Calculated properties

We ran r2SCAN+rVV10 on Ba₄Sb₅Br₂ [I4/mmm] and found that its volume is 35 Å³/atom. When InAlO₂ (indium aluminum oxide) [Pbca] is calculated with HSE06, the calculated band gap is 1.3 eV.